First-principles data

crystal & space group & system & theory & remark & result & experimental value \\
\hline
SrGe$_3$Te$_4$ & Pm, No. 6 & on the lattice of BaGe3Te4 & SCAN0 & - & theoretical band-gap energy 1.67 eV & - \\
Sn5Pb4Si & Cm & - & HSE06 & doubtful: it includes the strain energy of another functional's geometry & ΔH$_f$ 0.19 eV per atom & - \\
MnAt$_2$ & C2/m, No. 12 & - & PBEsol+SOC & - & largest single-site spin moment (m$_{max}$) 4.271 μ_B; largest single-atom μ$_{orb}$ (magnitude) 0.077 μ_B & - \\
rhombohedral sulphur & - & - & HSE06+D3 & - & lattice parameter a 10.91 Å; ρ 2.050 g/cc; mean nearest-neighbour (NN) spacing 2.044 Å; d$_{min}$(S–first shell) 2.044 Å; d$_{max}$ from S to its first coordination shell 2.044 Å & a = 10.818, c = 4.28 Å (rhombohedral S6, hexagonal axes), density = 2.14 g/cm³ (epsilon rhombohedral (S6 rings)) \\
Ag8Cd & I4/mmm & - & OFR2 & doubtful: it includes the strain energy of another functional's geometry & ΔH$_f$ -0.02 eV per atom & - \\
HfMnGaC & P$\bar{6}$m2, No. 187 & spins ferromagnetic & vdW-DF-cx+SOC & - & total magnetic moment per atom 0.31 Bohr magnetons per atom & - \\
NbRh$_2$Zn & I4/mmm, No. 139 & - & PET-OMat-S (machine-learned potential) & - & min. optical phonon freq. at Γ (imag. as negative) 142.1 1/cm & - \\
ZrTiO4 & Pmmm & -1.2% uniaxial strain along [010] & PBEsol & - & hole effective mass (harmonic mean over directions) 2.128 m0; E$_{strained}$ − E$_{unstrained}$ 2.207 meV per atom; uniaxial normal stress (compression negative) -4.753 GPa & - \\
carbon diselenide & P4$_2$/mnm, No. 136 & - & B3LYP & - & theoretical smallest valence-to-conduction band gap at the same k-point 3.713 eV & - \\
ThRhAs & F$\bar{4}$3m, No. 216 & on the lattice of ThRhSb & r²SCAN & - & Poisson's ratio (Hill) 0.370; speed of sound (longitudinal, polycrystalline) 3.521 km s⁻¹; isotropic aggregate V$_S$ 1.600 km s⁻¹; θ$_D$^el 183.3 K & - \\
ordered CaAl$_{1.5}$Ga$_{2.5}$ & Amm2, No. 38 & - & optPBE-vdW & - & cell volume per atom 21.2 Å3/atom & - \\
CrPt$_6$In & P4/mmm, No. 123 & - & PBEsol+SOC & - & theoretical band-gap energy 0.00 eV & - \\
Ta$_4$VWMn$_2$ & P4/mmm, No. 123 & +3% biaxial strain in the (001) plane & r²SCAN & doubtful & E$_{strained}$ − E$_{unstrained}$ 35.26 meV per atom & - \\
germanium oxide & Fm$\bar{3}$m, No. 225 & - & optPBE-vdW & - & electronic DOS in a window of about ±0.2 eV centered on the Fermi energy 0.136 states/eV per atom; relative total energy (C2/m phase taken as zero) 534.5 meV per atom & - \\
Ti$_4$CoAu & P4/mmm, No. 123 & - & MACE-MPA-0 (machine-learned potential) & - & cell volume per atom 15.7 Å3/atom & - \\
monoclinic Cu2GeS3 & Cc & - & SevenNet-0 (machine-learned potential) & - & cell volume per atom 18.8 Å3/atom & - \\
Fe$_4$CoPt$_3$ & P4/mmm, No. 123 & - & AM05 & - & electronic DOS in a window of about ±0.2 eV centered on the Fermi energy 0.814 states/eV per atom; spin polarisation of the electronic states near the Fermi level -53.37 %; largest single-site spin moment (m$_{max}$) 2.876 μ_B & - \\
Al3In2N5 & Immm & - & HSE03 & - & theoretical smallest valence-to-conduction band gap at the same k-point 3.183 eV & - \\
Cu3AsTe4 & Pmn21 & - & r²SCAN & - & lattice parameter a 8.421 Å; cell length b 7.231 Å; length of lattice vector c 6.948 Å; ρ 6.090 g/cc; mean nearest-neighbour (NN) spacing 2.554 Å; d$_{min}$(Te–first shell) 2.530 Å & - \\
lead metaantimonate & P$\bar{3}$1m, No. 162 & - & r²SCAN & - & CBM effective mass 0.41 m0 & - \\
LaTeSe2O & P4/nmm, No. 129 & biaxially strained by +2.25% in the (001) plane, cell otherwise fixed & r²SCAN & - & mean nearest-neighbour (NN) spacing 2.595 Å; d$_{min}$(Se–first shell) 2.554 Å; d$_{max}$ from Se to its first coordination shell 3.270 Å & - \\
Os$_4$Rh$_5$ & I4/mmm, No. 139 & - & LDA (VWN) & - & theoretical band-gap energy 0.00 eV & - \\
ordered Sr$_{0.75}$Ca$_{0.25}$HgO$_2$ & Pm, No. 6 & - & PBEsol & - & cell volume per atom 15.2 Å3/atom & - \\
Na2GaH5 & P4/mmm & - & N12 & - & CBM effective mass 0.39 m0 & - \\
NbMoO5 & P4/n & on the lattice of VMoO5 & PBEsol & - & electronic DOS in a window of about ±0.4 eV centered on the Fermi energy 0.354 states/eV per atom & - \\
Pt$_{10}$GaPb & Pmmm, No. 47 & - & r²SCAN & - & electronic DOS in a window of about ±0.4 eV centered on the Fermi energy 0.767 states/eV per atom; modulus of rigidity (Hill average) 47.47 GPa; Young's modulus E in the Hill approximation 133.1 GPa; Poisson's ratio (Hill) 0.402; speed of sound (longitudinal, polycrystalline) 3.850 km s⁻¹; isotropic aggregate V$_S$ 1.560 km s⁻¹ & - \\
CrO$_2$Cl$_2$ & P2$_1$, No. 4 & at 1 GPa & HSE06+D3 & - & theoretical band-gap energy 3.54 eV & - \\
C$_8$H$_{10}$N$_{14}$O$_4$ & P$\bar{1}$, No. 2 & +1% biaxial strain in the (001) plane & r²SCAN+D3(BJ) & - & hole effective mass (harmonic mean over directions) 1.959 m0; E$_{strained}$ − E$_{unstrained}$ 0.188 meV per atom; avg. in-plane stress (+ = tension) 0.284 GPa & - \\
Sn$_2$Pt$_3$S$_4$Se$_6$ & P3m1, No. 156 & - & r²SCAN+D3(BJ) & - & theoretical band-gap energy 0.00 eV & - \\
MgBi & P63/mmc & - & PBEsol & doubtful & electronic DOS in a window of about ±0.2 eV centered on the Fermi energy 0.575 states/eV per atom & - \\
2H-copper(I) aluminate & - & +1.5% biaxial strain in the (10-10) plane, other dimensions held & SevenNet-0 (machine-learned potential) & - & E$_{strained}$ − E$_{unstrained}$ 6.873 meV per atom; avg. in-plane stress (+ = tension) 6.935 GPa & - \\
NbV$_4$Ir & F$\bar{4}$3m, No. 216 & - & PET-OMat-S (machine-learned potential) & - & modulus of rigidity (Hill average) 69.33 GPa; Young's modulus E in the Hill approximation 186.5 GPa; elastic stiffness coefficient c$_{11}$ 284.3 GPa; elastic stiffness coefficient c$_{12}$ 158.1 GPa; elastic stiffness coefficient c$_{44}$ 73.83 GPa; Poisson's ratio (Hill) 0.345 & - \\